trigonal Ni2PdFeMn2 (P3m1, no. 156) by r2SCAN meta-GGA → theoretical density 8.407 g/cc, mean nearest-neighbour distance 2.494 Å, a 4.146 Å, cell length c 5.168 Å, average Pd-site bond length (14 nearest neighbors) 2.734 Å
MnGeI4 (C2/m) by r2SCAN+rVV10 → theoretical density 5.078 g/cc, mean nearest-neighbour distance 2.922 Å, a 13.95 Å, length of lattice vector b 4.164 Å, cell length c 7.265 Å, β (conventional cell) 100.0 deg
tetragonal Ni3Nb5 (P4/mmm, no. 123) by r2SCAN meta-GGA → theoretical density 8.846 g/cc, mean nearest-neighbour distance 2.694 Å, a 2.740 Å, cell length c 16.02 Å, average Nb-site bond length (first coordination sphere) 2.911 Å
Ag7Ga (Pmmm) by r2SCAN meta-GGA → theoretical density 9.979 g/cc, mean nearest-neighbour distance 2.871 Å, a 2.914 Å, length of lattice vector b 5.769 Å, cell length c 8.163 Å, average Ga-site bond length (12 nearest neighbors) 2.879 Å